Computed values

compound & space group & case & functional & remark & result \\
\hline
SnWS₂Se₂ & P3m1, no. 156 & lattice fixed to that of SnGeS₂Se₂ & optB88-vdW & - & electronic density of states near the Fermi level (within about 0.2 eV) 0.336 states/eV per atom \\
InGa₂AlO₆ & R3, no. 146 & -0.75% axial strain in the [11̄00] direction & LDA & - & electron effective mass 0.27 mₑ \\
Fe₂CoPd & P4/mmm, no. 123 & +0.8% axial strain in the [100] direction & EAM (force field) & - & strain energy 0.028 meV atom⁻¹; uniaxial stress (tension positive) -0.085 GPa \\
Li₂Bi₂Se₃S & Imm2, no. 44 & - & LDA & - & density 6.472 g cm⁻³; mean distance to the closest neighbouring atom 2.734 Å; a-axis length 5.615 Å; lattice parameter b 5.699 Å; lattice parameter c 11.24 Å; mean distance between the lithium site and the 6 closest atoms 2.805 Å \\
NbMoTe₄ & P6̄m2, no. 187 & -4.5% [112̄0] uniaxial strain, lateral dimensions fixed & rVV10 & doubtful & strain energy 19.39 meV atom⁻¹ \\
Ag₉In₂Bi & P2/m, no. 10 & - & MACE-MPA-0 (machine-learned potential) & doubtful; without LO-TO splitting & top zone-centre optical mode 124 1/cm \\
La₃Ti₂AlO₉ & P4/mmm, no. 123 & (100) in-plane biaxial strain of +2% & LDA & - & electronic density of states near the Fermi level (within about 0.4 eV) 0.267 states/eV per atom \\
K5CuSe3 & P-62m & -1.5% biaxial strain in the (0001) plane & PBE & - & theoretical band gap Eg 0.66 eV \\